Computed values

zinc-blende InAs, barium atom occupying an indium lattice site, chemical potentials referenced to the elemental phases by rev-vdW-DF2 with HSE06 band edges (remark: not converged with the cell's size; not checked against measurements) -> defect formation energy at mid-gap 0.05 eV, most stable charge state with the Fermi level at midgap 1 e
α-Ga2O3, chlorine interstitial, chemical potentials referenced to the elemental phases by rev-vdW-DF2 with HSE06 band edges (remark: a lower state may be missing; not checked against measurements) -> defect formation energy at mid-gap 5.97 eV, most stable charge state with the Fermi level at midgap 1 e
CuAu-I Ga0.5Al0.5As, boron atom occupying an arsenic lattice site, ordered alloy, chemical potentials referenced to the elemental phases by r²SCAN with HSE06 band edges (remark: not checked against measurements) -> defect formation energy at mid-gap 2.73 eV, most stable charge state with the Fermi level at midgap -2 e
ordered Ge0.25Si0.75 (P-4m2, No. 115), vanadium atom occupying a silicon lattice site, ordered alloy, Wyckoff 2g, site coordination 2 Si + 2 Ge, d_avg = 2.38 Å, all Δμ = 0 vs. the pure elements by rev-vdW-DF2 with HSE06 band edges (remark: not checked against measurements) -> defect formation energy at mid-gap 2.54 eV, most stable charge state with the Fermi level at midgap -1 e
monoclinic As2Se3 (P21/c), Sn on As's site, on the 4e site with 3 Se neighbours at a mean 2.42 Å, with the pure elements as reservoirs by rev-vdW-DF2 with HSE06 band edges (remark: not checked against measurements) -> defect formation energy at mid-gap -0.09 eV, most stable charge state with the Fermi level at midgap -1 e
ordered Ga0.125Al0.875N (Cm, No. 8), tantalum interstitial, ordered alloy, chemical potentials referenced to the elemental phases by r²SCAN with HSE06 band edges (remark: a lower state may be missing; an unsure finite-size correction; not checked against measurements) -> defect formation energy at mid-gap 9.21 eV, most stable charge state with the Fermi level at midgap 3 e
WO3 (P21/c, No. 14), carbon interstitial, chemical potentials referenced to the elemental phases by r²SCAN with HSE06 band edges (remark: a lower state may be missing; not checked against measurements) -> defect formation energy at mid-gap -2.83 eV, most stable charge state with the Fermi level at midgap 4 e
cubic SrTiO3, hafnium atom occupying a strontium lattice site, chemical potentials referenced to the elemental phases by HSE06 hybrid DFT (remark: a hybrid suits this metal reservoir poorly; not checked against measurements) -> defect formation energy at mid-gap -1.97 eV, most stable charge state with the Fermi level at midgap 2 e, formation energy at the VBM for charge state +2 -5.30 eV
ZnInGaO4 (R3m, No. 160), gold atom occupying an indium lattice site, chemical potentials referenced to the elemental phases by r²SCAN with HSE06 band edges (remark: not checked against measurements) -> defect formation energy at mid-gap 5.17 eV, most stable charge state with the Fermi level at midgap 1 e
rhombohedral LiNbO3 (R3c, No. 161), copper atom occupying a lithium lattice site, chemical potentials referenced to the elemental phases by r²SCAN with HSE06 band edges (remark: not checked against measurements) -> defect formation energy at mid-gap 3.00 eV, most stable charge state with the Fermi level at midgap 1 e
GeAsSe (Pnna, No. 52), hydrogen atom occupying a selenium lattice site, chemical potentials referenced to the elemental phases by r²SCAN+rVV10 with HSE06 band edges (remark: not checked against measurements) -> defect formation energy at mid-gap 2.03 eV, most stable charge state with the Fermi level at midgap 0.00 e
beta-Si3N4, barium atom occupying a silicon lattice site, chemical potentials referenced to the elemental phases by r²SCAN with HSE06 band edges (remark: not converged with the cell's size; not checked against measurements) -> defect formation energy at mid-gap 5.95 eV, most stable charge state with the Fermi level at midgap -2 e
α-GeTe (R3m), Y on Ge's site, with the pure elements as reservoirs by rev-vdW-DF2 with HSE06 band edges (remark: not checked against measurements) -> defect formation energy at mid-gap -2.43 eV, most stable charge state with the Fermi level at midgap 1 e
hexagonal GeO2, sodium interstitial, chemical potentials referenced to the elemental phases by rev-vdW-DF2 with HSE06 band edges (remark: a lower state may be missing; not checked against measurements) -> defect formation energy at mid-gap -2.47 eV, most stable charge state with the Fermi level at midgap 1 e
Si2ON2 (Cmc21, No. 36), gold interstitial, chemical potentials referenced to the elemental phases by rev-vdW-DF2 with HSE06 band edges (remark: a lower state may be missing; not checked against measurements) -> defect formation energy at mid-gap 3.93 eV, most stable charge state with the Fermi level at midgap 1 e
HfZrO4 (P21), interstitial As, an ordered alloy, with the pure elements as reservoirs by HSE06 hybrid DFT (remark: a lower state may be missing; not checked against measurements) -> defect formation energy at mid-gap 6.19 eV, most stable charge state with the Fermi level at midgap 3 e, formation energy at the VBM for charge state +3 -2.43 eV, formation energy at the VBM for charge state +1 3.74 eV, formation energy at the VBM for charge state -1 11.01 eV
greenockite (CdS), fluorine interstitial, chemical potentials referenced to the elemental phases by r²SCAN+rVV10 with HSE06 band edges (remark: a lower state may be missing; not checked against measurements) -> defect formation energy at mid-gap -2.12 eV, most stable charge state with the Fermi level at midgap -1 e
B-Ta2O5, silicon atom occupying an oxygen lattice site, occupying the 4e lattice site, which has 2 tantalum nearest neighbours at 1.91 Å on average, with atoms exchanged with the pure elemental phases by r²SCAN with HSE06 band edges (remark: a lower state may be missing; an unsure finite-size correction; not checked against measurements) -> defect formation energy at mid-gap -1.48 eV, most stable charge state with the Fermi level at midgap 6 e
B-Nb2O5, zinc interstitial, chemical potentials referenced to the elemental phases by HSE06 hybrid DFT (remark: a lower state may be missing; not checked against measurements) -> defect formation energy at mid-gap -2.36 eV, most stable charge state with the Fermi level at midgap 2 e, formation energy at the VBM for charge state +2 -6.53 eV, formation energy at the VBM for charge state +1 -2.71 eV
zinc-blende ZnSe, copper atom occupying a zinc lattice site, chemical potentials referenced to the elemental phases by r²SCAN with HSE06 band edges (remark: not checked against measurements) -> defect formation energy at mid-gap 1.50 eV, most stable charge state with the Fermi level at midgap -1 e
MgO (Fm-3m, No. 225), sodium atom occupying a magnesium lattice site, chemical potentials referenced to the elemental phases by HSE06 hybrid DFT (remark: not checked against measurements) -> defect formation energy at mid-gap 2.70 eV, most stable charge state with the Fermi level at midgap -1 e, formation energy at the VBM for charge state 0 5.66 eV, formation energy at the VBM for charge state -1 5.96 eV
cubic Y2O3 (Ia-3, No. 206), lanthanum atom occupying an yttrium lattice site, 8a site, 6-fold coordinated by O, average neighbour distance 2.28 Å, with elemental reservoirs by rev-vdW-DF2 with HSE06 band edges (remark: not checked against measurements) -> defect formation energy at mid-gap 0.75 eV, most stable charge state with the Fermi level at midgap 0.00 e
polar orthorhombic ZrO2, gadolinium atom occupying a zirconium lattice site, chemical potentials referenced to the elemental phases by HSE06 hybrid DFT (remark: a hybrid suits this metal reservoir poorly; the guest's 4f shell is frozen; not checked against measurements) -> defect formation energy at mid-gap 1.01 eV, most stable charge state with the Fermi level at midgap -1 e, formation energy at the VBM for charge state +1 2.16 eV, formation energy at the VBM for charge state -1 3.77 eV
ordered In0.125Al0.875N (Cm, No. 8), tin atom occupying an indium lattice site, ordered alloy, chemical potentials referenced to the elemental phases by HSE06 hybrid DFT (remark: a lower state may be missing; not checked against measurements) -> defect formation energy at mid-gap 0.01 eV, most stable charge state with the Fermi level at midgap 1 e, formation energy at the VBM for charge state +1 -2.26 eV
PbZrO3 (Pbam), Sr on Pb's site, on the 4h site with 8 O neighbours at a mean 2.73 Å, with the pure elements as reservoirs by r²SCAN with HSE06 band edges (remark: not checked against measurements) -> defect formation energy at mid-gap -4.36 eV, most stable charge state with the Fermi level at midgap 0.00 e
rutile (TiO2), copper interstitial, chemical potentials referenced to the elemental phases by HSE06 hybrid DFT (remark: a lower state may be missing; not checked against measurements) -> defect formation energy at mid-gap 0.16 eV, most stable charge state with the Fermi level at midgap 2 e, formation energy at the VBM for charge state +3 -4.10 eV, formation energy at the VBM for charge state +2 -3.25 eV, formation energy at the VBM for charge state +1 -0.60 eV, formation energy at the VBM for charge state 0 2.61 eV
Cu2O (Pn-3m, No. 224), zirconium atom occupying a copper lattice site, chemical potentials referenced to the elemental phases by r²SCAN with HSE06 band edges (remark: not checked against measurements) -> defect formation energy at mid-gap -2.03 eV, most stable charge state with the Fermi level at midgap 1 e
zinc-blende SiC, platinum atom occupying a silicon lattice site, chemical potentials referenced to the elemental phases by HSE06 hybrid DFT (remark: a hybrid suits this metal reservoir poorly; not checked against measurements) -> defect formation energy at mid-gap 5.19 eV, most stable charge state with the Fermi level at midgap 1 e, formation energy at the VBM for charge state +2 3.36 eV, formation energy at the VBM for charge state +1 4.08 eV, formation energy at the VBM for charge state 0 5.29 eV, formation energy at the VBM for charge state -1 7.02 eV
α-AlF3 (R-3c, No. 167), beryllium atom occupying an aluminum lattice site, chemical potentials referenced to the elemental phases by rev-vdW-DF2 with HSE06 band edges (remark: not checked against measurements) -> defect formation energy at mid-gap 3.60 eV, most stable charge state with the Fermi level at midgap -1 e
ordered In0.75Al0.25As (P-43m, No. 215), sodium atom occupying an aluminum lattice site, ordered alloy, chemical potentials referenced to the elemental phases by r²SCAN+rVV10 with HSE06 band edges + a polaron self-interaction correction (remark: not converged with the cell's size; not checked against measurements) -> defect formation energy at mid-gap 2.32 eV, most stable charge state with the Fermi level at midgap -1 e
hexagonal BN, scandium atom occupying a boron lattice site, chemical potentials referenced to the elemental phases by HSE06 hybrid DFT (remark: a hybrid suits this metal reservoir poorly; not checked against measurements) -> defect formation energy at mid-gap 2.64 eV, most stable charge state with the Fermi level at midgap 0.00 e, formation energy at the VBM for charge state +1 2.28 eV, formation energy at the VBM for charge state 0 2.64 eV, formation energy at the VBM for charge state -1 7.65 eV
HfO2 (Pca21, No. 29), chromium interstitial, chemical potentials referenced to the elemental phases by r²SCAN with HSE06 band edges (remark: a lower state may be missing; not checked against measurements) -> defect formation energy at mid-gap 2.40 eV, most stable charge state with the Fermi level at midgap 3 e